Simulation summary

Compound & Symmetry & Method & Result \\
\hline
Sb2Te3 & C2/m & r2SCAN+SOC & spin-splitting energy ΔE (VB) 0.00 meV; coefficient α of the SOC-induced valence-band spin splitting 0.00 eV Å; magnitude of the conduction-band spin splitting 0.00 meV; k-linear conduction-band spin-splitting coefficient 0.00 eV Å \\
F$_6$Pb$_2$RbTl & #38 & r2SCAN+SOC & spin-splitting energy ΔE (VB) 26 meV; coefficient α of the SOC-induced valence-band spin splitting 0.32 eV Å; magnitude of the conduction-band spin splitting 5 meV; k-linear conduction-band spin-splitting coefficient 0.18 eV Å \\
C$_7$H$_7$Br & #4 & r2SCAN+SOC & spin-splitting energy ΔE (VB) 0.00 meV; magnitude of the conduction-band spin splitting 0.00 meV \\
C11H15NO2 & P21 & r2SCAN+SOC & spin-splitting energy ΔE (VB) 0.00 meV; magnitude of the conduction-band spin splitting 0.00 meV \\
K2LiBP2O8 & P21/c & r2SCAN+SOC & spin-splitting energy ΔE (VB) 0.00 meV; coefficient α of the SOC-induced valence-band spin splitting 0.00 eV Å; magnitude of the conduction-band spin splitting 0.00 meV; k-linear conduction-band spin-splitting coefficient 0.00 eV Å \\
As$_2$BRb$_3$ & #15 & r2SCAN+SOC & spin-splitting energy ΔE (VB) 0.00 meV; coefficient α of the SOC-induced valence-band spin splitting 0.00 eV Å; magnitude of the conduction-band spin splitting 0.00 meV; k-linear conduction-band spin-splitting coefficient 0.00 eV Å \\
Cl$_4$HgRbTl & #11 & r2SCAN+SOC & spin-splitting energy ΔE (VB) 0.00 meV; coefficient α of the SOC-induced valence-band spin splitting 0.00 eV Å; magnitude of the conduction-band spin splitting 0.00 meV; k-linear conduction-band spin-splitting coefficient 0.00 eV Å \\
RbTlSiSeS2 & C2/m & r2SCAN+SOC & spin-splitting energy ΔE (VB) 0.00 meV; coefficient α of the SOC-induced valence-band spin splitting 0.00 eV Å; magnitude of the conduction-band spin splitting 0.00 meV; k-linear conduction-band spin-splitting coefficient 0.00 eV Å \\